DFT results

Formula & Functional & Remark & Result \\
\hline
Ia-3 La2O3(110) on Fm-3m Pt(110) & r2SCAN+rVV10 & an idealized interface; this method failed its lab check & ion-clamped inverse interfacial capacitance C$_{i}$⁻¹ -0.7 m²/F; clamped-ion equivalent oxide thickness change ΔEOT -0.2 Å \\
orthorhombic platinum tetrafluoride (010)/triclinic CaGe$_{2}$O$_{5}$ (010) stack & r2SCAN+rVV10 & - & work of separation (WoS) 1.12 J m⁻²; minimum interfacial distance 2.02 Å; interface dipole (ID) 2.65 eV \\
iron monostannide–zinc oxide (0001) interface & r2SCAN with HSE06 band edges & this method failed its lab check & E$_{c}$ − E$_{F}$ at the interface -0.45 eV; E$_{F}$ − E$_{v}$ at the interface 2.95 eV \\
niobium (110)/tetragonal zirconia-type zirconia (001) & r2SCAN+rVV10 & - & metal–substrate distance 1.40 Å \\